Calculated properties

| compound | space group | functional | result |
|---|---|---|---|
| monoclinic barium palladium neptunium telluride BaPdNpTe3 | P2_1/m | r²SCAN+rVV10 | ρλ along the worst axis 718 ×10⁻¹⁶ Ω m²; degree of spin polarization of the current -2 % |
| Y2Sc3Sn2 | C2/m | r2SCAN meta-GGA | ρλ along the worst axis 179 ×10⁻¹⁶ Ω m² |
| orthorhombic Sr-Cu-Sn compound Sr4CuSn8 | Pmm2 | r2SCAN meta-GGA | ρλ along the worst axis 68.9 ×10⁻¹⁶ Ω m² |
| SrAuZn2Al | Imm2 | r2SCAN meta-GGA | ρλ along the worst axis 18.0 ×10⁻¹⁶ Ω m² |
| tetragonal Ca-Ag-Zn compound CaAg8Zn4 | I4/mmm | r2SCAN meta-GGA | ρλ along the worst axis 12.2 ×10⁻¹⁶ Ω m² |
| hexagonal lanthanum rhodium antimonide LaRhSb | P6_3/mmc | r²SCAN+rVV10 | ρλ along the worst axis 12.9 ×10⁻¹⁶ Ω m² |
| Ba2Pd6BiP | Pmmn | r2SCAN meta-GGA | ρλ along the worst axis 72.3 ×10⁻¹⁶ Ω m² |
| monoclinic barium zinc germanide Ba2ZnGe | P2_1/m | r2SCAN meta-GGA | ρλ along the worst axis 212 ×10⁻¹⁶ Ω m² |